Compound  Space group  Case  Method  Remark  log10 of the vacancy-to-host-atom ratio at which half of the oxygen is trapped at 100 °C  log10 of the vacancy-to-host-atom ratio at which half of the oxygen is trapped at 400 °C  log10 of the vacancy-to-host-atom ratio at which half of the oxygen is trapped at 800 °C
ZrN  Fm3̄m, No. 225  O bound to the N vacancy  r2SCAN  not checked against measurements  -55.2  -30.9  -19.6
Nb₂N  P3̄1m, No. 162  O bound to the Nb vacancy  r2SCAN  not checked against measurements  -16.8  -9.7  -6.4
Ta₄N₅  I4/m, No. 87  O bound to the N vacancy, lowest-energy N site  RPBE on rescaled r2SCAN geometries  not checked against measurements  -64.5  -35.9  -22.6
Ti2CN  I41/amd  O trapped at a vacancy of Ti  r2SCAN+rVV10 on rescaled r2SCAN geometries  not checked against measurements; the lowest interstitial has a host atom off its site, which may take a high barrier to reach; in the undisturbed crystal it would dissolve less, bind to vacancies much more strongly and perhaps move faster  -56.9  -31.5  -19.8
TiTaN₂  I4₁/amd, No. 141  O bound to the N vacancy  r2SCAN+rVV10 on rescaled r2SCAN geometries  not checked against measurements; the real crystal is probably full of vacancies, unlike this ideal one  -56.1  -31.5  -20.1
VSi₂  P6₂22, No. 180  O bound to the V vacancy  r2SCAN+rVV10 on rescaled r2SCAN geometries  not checked against measurements  -25.9  -14.6  -9.3